First-principles data

AlAs, carbon interstitial defect
functional: DFT-r2SCAN
distance between C and its nearest neighbor As in the +1 charge state: 1.81 angstrom
distance between C and its nearest neighbor As in the 0 charge state: 1.86 angstrom
distance between C and its nearest neighbor Al in the -1 charge state: 1.95 angstrom
distance between C and its nearest neighbor Al in the -2 charge state: 1.91 angstrom